Simulation summary

- cubic zinc sulfide, Ir_Zn defect: DD-RSH-CAM r_min(Ir–S), charge state q = -1 2.31 Å, off-center displacement of Ir (charge state -1) 0.39 Å, r_min(Ir–S), charge state q = -2 2.29 Å, off-center displacement of Ir (charge state -2) 0.57 Å
- Zn4SeS3 (space group P-43m), Ir_Zn defect, alloy with ordered site occupancies: r²SCAN (remark: this charge state isn't settled) r_min(Ir–S), charge state q = +1 2.32 Å, off-center displacement of Ir (charge state +1) 0.07 Å